Computed values

compound, symmetry, system, method, remark, electron effective mass m* [mₑ], experimental value
Al4N3Cl3, -, "freestanding sheet, using the Ga4N3Cl3 cell parameters", PBE, -, 0.41, -
rhombohedral RbLuO2, "R-3m, #166", -, PBE, -, 0.36, -
tetragonal BaPbTi2O6, "P4/mmm, #123", using the BaPbZr2O6 cell parameters, PBE, doubtful, 0.77, -
Sb2SSeI2, -, "freestanding sheet, biaxial strain ε_∥ = -1.5%", r²SCAN+D3(BJ), doubtful, 0.56, -
2H-AuAlO2, P63/mmc, -, PBEsol, -, 0.53, -
orthorhombic La2Ti2O7, "Cmc2_1, #36", +3% (001) biaxial strain, r2SCAN, -, 1.38, -
orthorhombic CdZn2Te3, "C222_1, #20", +0.75% (100) biaxial strain, revPBE+D3, -, 0.09, -
tetragonal K2TaNbO6, "P4mm, #99", +1.5% [100] uniaxial strain, optB88-vdW, doubtful, 0.41, -
AlBN2, R3m, +2% biaxial strain in the (0001) plane, PBEsol, -, 0.42, -
rhombohedral Ba2OTe, "R-3m, #166", -, PBEsol, -, 0.41, -
α-Si3N4, -, -3% (0001) biaxial strain, GFN1-xTB (tight binding), -, 1.23, "Si3N4 (amorphous): electron mass 0.5 m_e (film, approximate value)"
tetragonal CsTlHBr, "P4mm, #99", -, LDA, -, 0.30, -
monoclinic LaScO3, "P2_1/m, #11", using the LaYO3 cell parameters, PBEsol, -, 2.04, -
orthorhombic SnGeSi2O8, "Immm, #71", -, PBEsol+D3, -, 0.30, -
tetragonal LuPb2SbO6, "P4/mmm, #123", -, r2SCAN, -, 0.42, -
HfZrO4, Pmmn, "+1.5% biaxial strain in the (001) plane, other dimensions held", r2SCAN, -, 0.97, -